| Compound | Space group | Method | Percentage change in lattice constant a for a volume change of 1% | % change in c per 1% change in cell volume |
|---|---|---|---|---|
| Hf5ZnSb3 | P63/mcm | r²SCAN | 0.34 | 0.31 |